Computed values

## amorphous In-Ga-Zn-O (In:Ga:Zn = 5:1:3), O atom (bonded to 2 In and 2 Zn at 1.99 to 2.29 Å), defect-free, quenched sample 3
r²SCAN with semicore states results
remark: such values missed their lab check; a learned potential made the glass
¹⁷O quadrupolar coupling constant C_Q: 2.28 MHz

## bare bixbyite In2O3(111), reaction In* + NbCl5(g) → [1 Nb in In's place, with 2 Cl adsorbed]* + InCl3(g) at a top In atom (originally bonded to 5 O), 1.78 nm² cell
RPBE//r²SCAN+rVV10 results
remark: not checked against measurements
energy of reaction for the conversion: -3.29 eV

## clean, 2×1-reconstructed (001) face of silicon, band of the scissor of BH2 bonded to two Ge (one mode per cell) at the reacting site after the step BH3(g) → BH2* + H* (at the two atoms of one dimer (bare Ge and bare Ge)), 2.4 nm² cell
DFT-PBEsol results
remark: not checked against measurements; the product may have lower forms; rough, from few k-points
IR band intensity per simulation cell (sum over both field directions parallel to the surface): 52 km/mol

## amorphous SiO2 with 4.1 OH/nm², band of the Si-O stretch of OH bonded to Si (mixed with the motion of the slab's own bonds; the lower in wavenumber of 2 such; 2 modes per cell) at the reacting site after the step O-H* + O-HfCl3* → (O)2HfCl2* + HCl (earlier: HfCl4 binds at O-H and loses Cl as HCl), 1.5 nm² cell
DFT-PBEsol results
remark: not checked against measurements; one small patch, and a learned potential made the glass; the product may have lower forms
integrated IR absorption intensity per cell, polarised along the surface normal: 23 km/mol

## CoSi2 (space group Fm-3m, #225), point defect Al_Si, rich limits set by the pure elements or spontaneous vacancies, ignoring other compounds
optB86b-vdW on r²SCAN geometries results
remark: not checked against measurements
solution energy of Al under Co-rich conditions, relative to bulk Al: -0.57 eV
solution energy of Al under Si-rich conditions, relative to bulk Al: 0.10 eV

## CoHF2 → CoF2 + H (gas phase)
r²SCAN-D4//ωB97X-D3(BJ) results
remark: not checked against measurements
dissociation energy at 0 K: 1.74 eV

## underdense amorphous InGaZnO4 of density 5.24 g/cm³, Ga atom (bonded to 4 O; 3.50 Å from the defect) at an O vacancy holding one H (charge -1; as H on metal; the missing O was bonded to 2 Ga and 1 Zn; nearest metals Ga at 1.8 Å, Ga at 1.9 Å, Zn at 2.4 Å, Zn at 3.1 Å and Zn at 3.3 Å)
DFT (r2SCAN) results
remark: not checked against measurements; a learned potential made the glass; metals trap two of the electrons, and in HSE06 such forms are almost never as stable as charge +1; without the cell's charged background, about 0.2 eV higher per unit of positive charge; with the core hole its sign may differ
initial-state ΔBE(Ga 1s) vs. the Ga mean in the defect-free film: -0.56 eV
initial-state ΔBE(Ga 1s) vs. the same atom without the defect: 0.24 eV

## 10-cation-layer free-standing (11-20) slab of hexagonal wurtzite ZnO (P63mc), with 1 H2O taken up on each face per 29 Å² cell
r²SCAN on r²SCAN+rVV10 geometries results
remark: not checked against measurements; sensitive to the arrangement of H
absolute electrostatic potential energy difference between the vacuum regions on either side of the slab: 0.00 eV

## bare Ru(0001), tricarbonyl(trimethylenemethane)ruthenium adsorbed on a full inhibitor layer of benzenethiol (bound by PhSH → C6H5* + S* + ½ H2; 1.9 per nm²), 1.57 nm² cell
optB88-vdW//r²SCAN+rVV10 results
remark: not checked against measurements; it binds more strongly between the inhibitors
adsorption energy of the intact molecule, negative when bound: -0.71 eV

## Pca2₁ ZrO2 with 18.8% Tm on cation sites, compensated by vacancies on 4.69% of O sites, stress-free, one quasi-random Zr26Tm6O61 cell, single domain, axis 1 the long one and 3 along the polarization as counted from fluorite
DFT (LDA) results
remark: not checked against measurements; the polar phase is strongly distorted
stiffness coefficient C11: 340 GPa
stiffness coefficient C22: 405 GPa
stiffness coefficient C33: 380 GPa
stiffness coefficient C23: 140 GPa
stiffness coefficient C13: 109 GPa
stiffness coefficient C12: 140 GPa

## the gas-phase protolysis Ir(C2H4)2Cp + HI → Ir(C2H4)2I + CpH
ωB97X-D3(BJ) results
Ir–C bond distance (reacting bond, first reactant): 2.19 Å
BO_Mayer(Ir–C) of the reacting bond in reactant 1: 1.98
Ir Hirshfeld charge (first reactant): 0.20 e
bond distance d(H–I) (reactant 2, reacting bond): 1.61 Å
Mayer bond order (MBO) of the reactive H–I bond in the second reactant: 0.99

## monoclinic HfO2 (space group P21/c, #14), S_O–H_i center, charge -1, at a 3-fold site of O, C1 symmetry, atom: the defect's H, with 2 Hf and 2 O as neighbours
DFT (r2SCAN) results
maximum eigenvalue of the atom's 3×3 on-site Hessian block (all other atoms frozen): 9.51 eV/Å²
on-site force constant along the intermediate principal axis (all other atoms fixed): 5.27 eV/Å²
self-force constant along the softest principal axis with the rest of the lattice frozen: 3.03 eV/Å²
ΔZPE (H − D, harmonic approximation): 66 meV

## gas-phase reaction Ti(OH)(OMe)3 → Ti(OH)(OMe)2 + OMe
a collision-limit estimate on ωB97M(2)//PBE0-D3(BJ) results
remark: not checked against measurements
upper bound on log10(k∞/s⁻¹) at 200 °C: -23.9
upper bound on log10(k∞/s⁻¹) at 300 °C: -16.3
upper bound on log10(k∞/s⁻¹) at 400 °C: -11.0

## amorphous In-Ga-Zn-O (In:Ga:Zn = 10:1:1), In atom (neighbours O at 2.02, 2.03 and 2.06 Å; H at 1.79 Å; nearest metal Ga at 3.37 Å; 1.79 Å from the defect) at an O vacancy holding one H (charge +1; as H on metal; the missing O was bonded to 3 In; nearest metals In at 1.8 Å, In at 2.2 Å, In at 2.3 Å, In at 3.2 Å and In at 3.6 Å)
LAK on r²SCAN geometries results
remark: such values missed their lab check, which had only other elements; a learned potential made the glass
indium-115 quadrupolar coupling C_Q: 61 MHz
electric field gradient asymmetry parameter: 0.46

## the reaction CH3CH* → CH2CH* + H* on Co(0001)
r²SCAN+rVV10//rev-vdW-DF2 results
remark: not checked against measurements
energy of reaction with all species adsorbed separately: -0.24 eV

## gaseous SnCl4(OH2)⁺, doublet, cation of: aquatetrachlorotin
ωB97X-D3(BJ) results
Hirshfeld partial charge on tin: 0.62 e
algebraically smallest Hirshfeld charge of an individual chlorine atom: -0.05 e
maximum Hirshfeld partial charge among the Cl atoms: 0.11 e
Hirshfeld charge on the aqua ligand: 0.31 e
Hirshfeld atomic spin population of tin: 0.01
minimum stockholder (Hirshfeld) spin population at an individual Cl atom: 0.00

## zircon (ZrSiO4), V_O–V_Si center, in its lowest form at each charge
DFT (r2SCAN) results
remark: not checked against measurements
defect relaxation volume in charge state -3 at E_F = E_VBM: 8.8 Å³
V_rel (q = -3, E_F = CBM): -4.5 Å³

## third transition state in the aqueous cleavage of the Ti-O bond of Ti(OH)3-OTi(OH)3 (a cluster model of TiO2) by two HF, 3 further explicit waters, etchant at 1 mol/L, its parts already together, a path on which the metal first binds the new group; at this point: Ti-F forms and 2 H transfers
ωB97M-V/SMD//B3LYP-D4 results
WBI of the Ti–O bond to the leaving group: 1.02
partial charge on the central Ti from IAO population analysis: 1.56 e
IAO atomic charge on the departing O atom: -0.75 e
forming-bond Ti–F Wiberg index: 0.06

## aqueous oxidation of the Si-H bond of SiH-H on an edge of a ten-atom cage cut from silicon and capped with H, as on a (100) face (a cluster model of silicon) by peracetic acid, 3 further explicit waters, etchant at 1 mol/L, multistep oxidation
ωB97M-V/C-PCM//B3LYP-D4 results
remark: this method missed its lab check
Gibbs energy change ΔG for forming the prereaction complex from the separated reactants at 25 °C: 33.3 kJ/mol
G(adduct intermediate) − G(separated reactants) at 25 °C: 103.5 kJ/mol
ΔG‡ of TS2 for H transfer with O–H formation, Si–H cleavage and O–O cleavage at 25 °C, measured from the separated reactants: 149.0 kJ/mol
Gibbs energy ΔG of the post-reactive complex relative to the reactants at infinite separation (25 °C): -383.6 kJ/mol

## the reaction Co(acac)* → Co(CH3C(O)CHC(CH2)O)* + H* on Al/Co-terminated CoAl(110), acac: acetylacetonate
harmonic transition-state theory on r²SCAN+rVV10//rev-vdW-DF2 results
remark: the same calculation in rev-vdW-DF2 missed its lab check on barriers; the energy of spin polarization is rev-vdW-DF2's; the program warned about an electronic state; the slab's lower magnetic state isn't used
log10 k_fwd (s⁻¹) at 200 °C: 5.6
log10 k_fwd (s⁻¹) at 300 °C: 7.0
log10 k_fwd (s⁻¹) at 400 °C: 8.0
log10(k_rev/s⁻¹) at 300 °C, per site at unit coverages: 2.5

## Al3Sc (space group Pm-3m), slip by 1/2[1-10] on (111), between atomic planes 2.43 Å apart, under 3% tensile strain along the plane's normal, counting the work against that constant stress
PBEsol on r²SCAN geometries results
remark: not checked against measurements
γ_us (normal and lateral relaxation): 554 mJ/m²

## BN on Ni-terminated δ-Ni2Si(100), axes b < a < c
RPBE//rev-vdW-DF2 results
remark: the same calculation in rev-vdW-DF2 missed its lab check
formation energy relative to BH3(g), NH3(g) and H2(g): -0.08 eV

## RuAl (space group Pm-3m), Zn on Ru's site, rich limits set by the pure elements or spontaneous vacancies, ignoring other compounds
optB86b-vdW on r²SCAN geometries results
remark: not checked against measurements
solution energy of Zn under Ru-rich conditions, relative to bulk Zn: 0.42 eV
solution energy of Zn under Al-rich conditions, relative to bulk Zn: -0.84 eV

## Sr3Sn5 (space group Cmcm), r2SCAN structure, axes b < a < c
r²SCAN + spin-orbit coupling results
average Fermi velocity: 4.68 ×10⁵ m/s

## gaseous InCl2(OSiH3), name: dichloro(siloxo)indium
ωB97M-V//ωB97X-D3(BJ) results
ΔE_relax (anion, neutral geometry → anion geometry): -1.37 eV

## a free-standing (110) film of 12 cation layers cut from polar orthorhombic (Pca21) ZrO2, polar axis c, bare
one-shot HSE06 on r²SCAN+rVV10 orbitals and geometries results
remark: not checked against measurements; the k-mesh can miss a band edge
mean ionization potential (IP) of the top and bottom surfaces: 6.56 eV
electron affinity referenced to the mean vacuum level of the two surfaces: 1.40 eV
calculated E_gap (counting any surface states): 5.17 eV

## amorphous Si3N4 with 4.3 NH2 and 4.3 NH per nm², reaction N-H* + SiH3Me → N-SiH2Me* + H2 (SiH3Me = methylsilane), 1.16 nm² cell
optB88-vdW//r²SCAN+rVV10 results
remark: not checked against measurements; its edge-sharing tetrahedra may be unusually reactive; one patch of a glass that a learned potential made; the slab has a lower form
E(adsorbed products) − E(separated reactants): -0.94 eV
reaction energy including product desorption, relative to the separated reactants: -0.82 eV
desorption energy of the gaseous by-product: 0.11 eV

## reactant complex of the gas-phase ligand exchange Mo(CH2CHCH2)Cp(CO)2 + AlH3 → MoH(CH2CHCH2)(CO)2 + AlH2Cp, singlet
ωB97X-D3(BJ) results
S_rel (298 K, 1 bar, separated reactants as zero): -132.9 J/(mol K)
O–Al distance for the extra bond between the two reactants: 2.03 Å
O-Al MBO (additional reactant–reactant bond): 0.40
total Hirshfeld charge of the reactant 1 fragment: 0.28 e

## zircon-type HfSiO4, point defect H_i, in its lowest form at each charge
DFT (r2SCAN) results
remark: not checked against measurements
defect relaxation volume in charge state +1 at E_F = E_VBM: 1.8 Å³
V_rel (q = +1, E_F = CBM): 5.8 Å³
dE_f/dε_∥ ((001) biaxial strain, tension positive, charge state +1, E_F = E_VBM): -40 meV/%
strain derivative of the defect formation energy for uniaxial stress along [100] (tensile strain positive), charge state +1, E_F at the VBM, minimum over defect orientations: -51 meV/%
formation energy change per unit tensile strain under [100] uniaxial stress, highest value over orientations, q = +1, E_F at the valence band maximum: 13 meV/%

## amorphous In-Ga-Zn oxide (In:Ga:Zn = 3:1:1), O atom (bonded to 2 In and 1 Ga; to 3 In and 1 Ga without the defect; 2.54 Å from the defect) at interstitial H (charge +1; as a hydroxyl; nearest metals Zn at 2.5 Å, In at 2.7 Å, Zn at 2.7 Å, In at 2.8 Å and Zn at 2.8 Å)
DFT (r2SCAN) results
remark: such values missed their lab check; a learned potential made the glass
¹⁷O quadrupolar coupling constant C_Q: 4.17 MHz
electric field gradient asymmetry parameter: 0.62

## ferroelectric Pca2_1 Hf0.5Zr0.5O2(001) film sandwiched between Ta-terminated TaN(111) electrodes under short-circuit conditions, 8 cation planes thick, ordered alloy, rock-salt TaN strained to fit the film, abrupt single-domain model, polarization counted from cubic fluorite, polarized from bottom to top, with one O moved from the film's outermost layer into the electrode at the top interface, one per 79 Å², neutral cell, planes counted from the interface that the polarization points away from
r²SCAN+rVV10 results
remark: not checked against measurements; an electrode reconstructed; the vacancy moved or changed its form; the defect is spread over several sites
shift of the local bands in cation layer 7 caused by the defect, measured from the Fermi energy: -0.13 eV
shift of the local bands in cation layer 8 caused by the defect, measured from the Fermi energy: -0.16 eV

## interstitial hydrogen near the interface between amorphous HfO2 and the underlying amorphous In3GaZn2O8, 0.8 Å into the amorphous In3GaZn2O8 from interface 2, bonded to 1 O at charge +1, bonded to 1 In at charge -1
DFT (r2SCAN) results
remark: one site in one model; shallow levels aren't counted
equilibrium charge state over the entire bandgap of amorphous In3GaZn2O8: 1 e